Simulation summary

According to optB86b-vdW, a sheet of ZrSe3 (+1.6% biaxial strain in its plane) has an energy relative to the unstrained cell of 4.360 meV/atom and a mean in-plane stress, positive in tension of 1.714 N/m.

At the r2SCAN meta-GGA level, Ir2TlPb2 (space group P-3m1) (-1.2% uniaxial strain along [0001]) (remark: doubtful: it includes the strain energy of another functional's geometry) shows an energy relative to the unstrained cell of 0.445 meV/atom.

At the PET-MAD-S 1.6 (machine-learned potential) level, ordered PbTe0.75Se0.25 (space group Pm-3m) (+2% uniaxial strain along [110], other dimensions held) shows an energy relative to the unstrained cell of 2.622 meV/atom and a uniaxial stress, positive in tension of 1.234 GPa.

At the PET-OMat-S (machine-learned potential) level, PbSi4C5 (space group R3m) (-2.4% biaxial strain in the (0001) plane) shows an energy relative to the unstrained cell of 18.78 meV/atom and a mean in-plane stress, positive in tension of -11.10 GPa.

At the DFT (PBE) level, ScCd4 (space group I4/m) (-2% uniaxial strain along [001]) (remark: doubtful: it includes the strain energy of another functional's geometry) shows an energy relative to the unstrained cell of 5.338 meV/atom.

At the DFT (PBEsol) level, Sn3SeTe2 (space group C2/m) (+1.6% uniaxial strain along [010], other dimensions held) shows an energy relative to the unstrained cell of 2.001 meV/atom and a uniaxial stress, positive in tension of 1.357 GPa.

At the MACE-MPA-0 (machine-learned potential) level, β-Li3PO4 (+2.4% uniaxial strain along [001], other dimensions held) shows an energy relative to the unstrained cell of 2.373 meV/atom and a uniaxial stress, positive in tension of 3.037 GPa.

According to PET-OMAD-S (machine-learned potential), Ti7NbN8 (space group C2/m) (+2% uniaxial strain along [100]) has an energy relative to the unstrained cell of 3.512 meV/atom and a uniaxial stress, positive in tension of 5.852 GPa.

At the PET-OMAD-S (machine-learned potential) level, NbWCN (space group Pmma) (-3% biaxial strain in the (001) plane) shows an energy relative to the unstrained cell of 36.19 meV/atom and a mean in-plane stress, positive in tension of -18.77 GPa.

At the MACE-MPA-0 (machine-learned potential) level, ordered Ge0.25Si0.75O2 (space group P3) (+1.6% uniaxial strain along [0001]) shows an energy relative to the unstrained cell of 2.549 meV/atom and a uniaxial stress, positive in tension of 3.078 GPa.

At the PET-OMat-S (machine-learned potential) level, ordered Sn0.25Si0.75C (space group Amm2) (+1.5% uniaxial strain along [001]) shows an energy relative to the unstrained cell of 2.163 meV/atom and a uniaxial stress, positive in tension of 3.914 GPa.

At the SevenNet-l3i5+D3(BJ) (machine-learned potential) level, BaAgAs (space group P6_3/mmc) (+1.5% uniaxial strain along [0001], other dimensions held) shows an energy relative to the unstrained cell of 1.129 meV/atom and a uniaxial stress, positive in tension of 0.877 GPa.

According to PET-OMAD-S (machine-learned potential), HfO2 (space group C2/m) (-0.8% biaxial strain in the (100) plane) has an energy relative to the unstrained cell of 1.522 meV/atom and a mean in-plane stress, positive in tension of -2.157 GPa.

According to GFN1-xTB (tight binding), rock-salt InAs (space group Fm-3m) (+1.6% biaxial strain in the (111) plane, other dimensions held) has an energy relative to the unstrained cell of 5.608 meV/atom and a mean in-plane stress, positive in tension of 2.813 GPa.

At the EAM (force field) level, Co5Pd (space group P-3m1) (-2.4% uniaxial strain along [1-100]) shows an energy relative to the unstrained cell of 3.145 meV/atom and a uniaxial stress, positive in tension of -3.468 GPa.

At the DFT (PBEsol) level, AuAg3 (space group Pmmn) (-2.4% uniaxial strain along [010]) (remark: doubtful) shows an energy relative to the unstrained cell of 3.883 meV/atom.